First-principles data

formula & space group & system & method & result \\
\hline
monoclinic SnTiO$_4$ & Cc & - & PBEsol & V/N 24 Å³/atom \\
tetragonal IrMn & P4/mmm & - & r2SCAN+SOC & magnetic moment per atom 0.0 μB per atom \\
monoclinic CuBi$_3$O$_6$ & P2/m & - & PBEsol+U & V/N 14 Å³/atom \\
monoclinic Sc$_8$Te$_3$Se$_9$ & C2 & +4.5% isotropic strain within the (010) plane & HSE06 & V/N 27 Å³/atom \\